Simulation summary

| formula | symmetry | case | method | theoretical largest gap near E_F [eV] | theoretical energy of the lowest unoccupied state relative to the highest occupied state [eV] |
|---|---|---|---|---|---|
| CuBa2TeO6 | I4/mmm, No. 139 | selenium-for-tellurium substitution, 1 in 4 | r2SCAN+D3(BJ) | 0.264 | 0.264 |